crystal, symmetry, functional, result
Cm(OH)2Cl, P21/m, r2SCAN shifted to the HSE06 gap, static refractive index n(0) 1.83; ion-clamped dielectric constant 3.34; 589 nm refractive index 1.85; birefringence Δn at long wavelengths 0.032; Δn at 589 nm 0.033; Abbe number 60
Pb2Zr3S8, C2/m, r2SCAN+rVV10 shifted to the HSE06 gap, static refractive index n(0) 2.92; ion-clamped dielectric constant 8.54; 589 nm refractive index 3.63; birefringence Δn at long wavelengths 0.157; Δn at 589 nm 0.357; direct absorption edge (α = 1 μm⁻¹) 2.02 eV
InNbO4, C2/m, r2SCAN shifted to the HSE06 gap, static refractive index n(0) 1.99; ion-clamped dielectric constant 3.96; 589 nm refractive index 2.04; birefringence Δn at long wavelengths 0.065; Δn at 589 nm 0.070; Abbe number 31
KYGeS4, P21, r2SCAN+rVV10 shifted to the HSE06 gap, static refractive index n(0) 2.20; ion-clamped dielectric constant 4.85; 589 nm refractive index 2.29; birefringence Δn at long wavelengths 0.104; Δn at 589 nm 0.125; Abbe number 18
MoTeSe, R3m, r2SCAN+rVV10 shifted to the HSE06 gap, static refractive index n(0) 3.79; ion-clamped dielectric constant 14.3; 589 nm refractive index 5.02; birefringence Δn at long wavelengths 0.812; Δn at 589 nm 1.702; direct absorption edge (α = 1 μm⁻¹) 1.70 eV
KCdCl2F, P21/m, r2SCAN+rVV10 shifted to the HSE06 gap, static refractive index n(0) 1.68; ion-clamped dielectric constant 2.82; 589 nm refractive index 1.70; birefringence Δn at long wavelengths 0.060; Δn at 589 nm 0.066; Abbe number 43
CuAu3Te2, R-3m, r2SCAN+rVV10 shifted to the HSE06 gap, static refractive index n(0) 3.27; ion-clamped dielectric constant 10.7; 589 nm refractive index 3.93; birefringence Δn at long wavelengths 0.210; Δn at 589 nm 0.231; direct absorption edge (α = 1 μm⁻¹) 1.75 eV
Fr2Li2GeO4, P-1, r2SCAN shifted to the HSE06 gap, static refractive index n(0) 1.76; ion-clamped dielectric constant 3.12; 589 nm refractive index 1.79; birefringence Δn at long wavelengths 0.018; Δn at 589 nm 0.020; Abbe number 43
Ga2GeBr8, C2/m, r2SCAN+rVV10 shifted to the HSE06 gap, static refractive index n(0) 2.00; ion-clamped dielectric constant 4.01; 589 nm refractive index 2.08; birefringence Δn at long wavelengths 0.100; Δn at 589 nm 0.118; Abbe number 18
C9H18O5, P21, r2SCAN+rVV10 shifted to the HSE06 gap, static refractive index n(0) 1.61; ion-clamped dielectric constant 2.58; 589 nm refractive index 1.62; birefringence Δn at long wavelengths 0.020; Δn at 589 nm 0.021; Abbe number 75
Na2Cr(CO3)(PO4), P21/m, r2SCAN+U shifted to the HSE06 gap, static refractive index n(0) 1.62; ion-clamped dielectric constant 2.61; 589 nm refractive index 1.63; birefringence Δn at long wavelengths 0.115; Δn at 589 nm 0.123; Abbe number 47
SrInI3, Cmcm, r2SCAN+rVV10 shifted to the HSE06 gap, static refractive index n(0) 2.14; ion-clamped dielectric constant 4.58; 589 nm refractive index 2.25; birefringence Δn at long wavelengths 0.060; Δn at 589 nm 0.069; Abbe number 14